## ordered GaAs0.8Sb0.2 (I-4m2)
SevenNet-0 (machine-learned potential) results
formation energy: -0.3 eV per atom

## TaTiZrGe2 (Cmmm)
HSE06 results
formation energy: -0.7 eV per atom

## Cu2SiO3 (Cmc21)
PBEsol results
remark: doubtful: it relaxed to a cell whose proportions differ from the given one's by over 8%
formation energy: -1.5 eV per atom

## TiCu4Te4 (I-42m)
optB88-vdW results
formation energy: -0.3 eV per atom

## Ni3Zr2 (Cmce)
PBEsol results
formation energy: -0.4 eV per atom

## MnSbTe (P3m1)
rVV10 results
formation energy: 0.0 eV per atom

## Al2PtCo2IrTi2 (P-4m2)
SevenNet-0 (machine-learned potential) results
formation energy: -0.8 eV per atom

## Li2SiO3 (Cmc21)
SevenNet-0 (machine-learned potential) results
formation energy: -2.6 eV per atom
experiment: formation enthalpy -1648.1 kJ/mol (298 K)

## AgRbO2 (C2/c)
HSE06 results
formation energy: -0.5 eV per atom

## Pd3Co5 (I4/mmm)
r2SCAN results
formation energy: 0.1 eV per atom

## AlRhRuTi (F-43m)
WC results
remark: doubtful: it includes the strain energy of another functional's geometry
formation energy: -0.9 eV per atom

## AgPdSc (I4mm)
PBEsol results
formation energy: -0.6 eV per atom

## FeMnTi2 (P4/mmm)
PBEsol results
formation energy: -0.4 eV per atom

## Al2AgPd6 (Fmmm)
MACE-MPA-0 (machine-learned potential) results
formation energy: -0.5 eV per atom

## Ag3Ca2BaO6 (C2/m)
PBEsol results
formation energy: -1.5 eV per atom

## V2Nb2C3 (C2/m)
vdW-DF2 results
remark: doubtful: it includes the strain energy of another functional's geometry
formation energy: -0.5 eV per atom

## Ag2Cu7 (R-3)
r2SCAN results
formation energy: 0.1 eV per atom

## VAgK2Cl6 (P-3m1)
PBEsol results
formation energy: -1.4 eV per atom

## PtRhScMg (P-42m)
PBEsol results
formation energy: -0.9 eV per atom

## Sn5AlMn6Zr (P-6m2)
SevenNet-0 (machine-learned potential) results
formation energy: -0.2 eV per atom

## Cd2MgS3 (Cmc21)
WC results
remark: doubtful: it includes the strain energy of another functional's geometry
formation energy: -0.9 eV per atom

## ZrTe3 (P21/m), sheet, 1 layer
r²SCAN+D3(BJ) results
formation energy: -0.8 eV per atom

## GaZn2LaGe (Imm2)
BLYP results
remark: doubtful: it includes the strain energy of another functional's geometry
formation energy: -0.4 eV per atom

## PtIr2 (Cmcm)
PBEsol results
formation energy: 0.1 eV per atom

## Hf2PbSrO6 (Cm)
PBEsol results
formation energy: -3.0 eV per atom

## In4AgCu3Zr2Hf2Mg4 (Cmm2)
PBEsol results
formation energy: -0.1 eV per atom

## Hf2SeTe3 (Pm), sheet, 1 layer
r²SCAN+D3(BJ) results
formation energy: -1.0 eV per atom

## K4Si2As3P (Cm)
MACE-MPA-0+D3(BJ) (machine-learned potential) results
formation energy: -0.5 eV per atom

## PtSbAs (P213)
PBEsol results
formation energy: -0.5 eV per atom

## ordered In0.25Ga0.75As0.375P0.125Sb0.5 (Fmm2)
LDA results
remark: doubtful: it includes the strain energy of another functional's geometry
formation energy: -0.2 eV per atom

## KRbGeI4 (Cmcm)
PBEsol+D3 results
remark: doubtful: it includes the strain energy of another functional's geometry
formation energy: -1.5 eV per atom

## ZnBeTe2 (P3m1)
r²SCAN+rVV10 results
formation energy: -0.5 eV per atom